DFT results

Compound  Case  Functional  Remark  Result
dimer-reconstructed Si(100)-(2×1) surface with each dimer atom capped by one H  etch step Cl2(g) → Cl (on its neighbour Si) + Cl (on the site's own Si), with the surface's Si-Si (the named bond) parted (the first reaction of Cl2 near the Si-Si dimer bond of (*Si)2(*SiH)SiH), 1.18 nm² surface cell  transition-state theory on HSE06-D3(BJ)//r2SCAN+rVV10  r2SCAN+rVV10 missed its lab check on barriers; another bond may react more easily  log10 of the rate of passing over the activation barrier in s⁻¹ per available site, gas reactant at 1 Torr, 25 °C -2.5; log10 of the rate of passing over the activation barrier in s⁻¹ per available site, gas reactant at 1 Torr, 250 °C -0.1; log10 of the rate of passing over the activation barrier in s⁻¹ per available site, gas reactant at 1 Torr, 600 °C 1.2; log10 of the first-order rate constant in s⁻¹ for reaction of the adsorbed reactant at 25 °C 3.6; log10 of the first-order rate constant in s⁻¹ for reaction of the adsorbed reactant at 250 °C 7.3
hydroxylated α-cristobalite SiO2(101) with 4.9 single silanols per nm²  reaction O-SiMe3* + O3 → O-SiMe2(OOOMe)* (oxidant's insertion; following O-H* + SiMe3(NMe2) → O-SiMe3* + HNMe2; the grafted Si is bonded to one O of the surface), 1.63 nm² surface cell  transition-state theory on HSE06-D3(BJ)//r2SCAN+rVV10  not checked against measurements; one determinant describes ozone poorly  log10 of the gas-surface reaction rate in s⁻¹ per free site at a reactant gas pressure of 1 Torr and 100 °C -13.4; log10 of the gas-surface reaction rate in s⁻¹ per free site at a reactant gas pressure of 1 Torr and 200 °C -10.3; log10 of the gas-surface reaction rate in s⁻¹ per free site at a reactant gas pressure of 1 Torr and 300 °C -8.2; log10 of the gas-surface reaction rate in s⁻¹ per free site at a reactant gas pressure of 1 Torr and 400 °C -6.8; log₁₀ of the first-order rate constant for reaction from the adsorbed state, in s⁻¹, at 100 °C -6.0; log₁₀ of the first-order rate constant for reaction from the adsorbed state, in s⁻¹, at 200 °C -2.4